Computed values

1. Cu3Ni2AgIn2 [R3m]: BEEF-vdW average DOS within approximately ±0.2 eV of the Fermi level 0.461 states/eV per atom
2. Sc2GeO4 [R-3m], at 1.5 GPa: GGA-PBEsol hole eff. mass (directional harmonic avg.) 2.169 m_0
3. InGaMgO4 [R3m], -1.6% biaxial strain in the (0001) plane: r²SCAN effective mass of electrons 0.27 m_0
4. zirconium triselenide (ZrSe3), sheet, +1.2% biaxial strain in its plane: LDA ionization potential (IP) 5.45 eV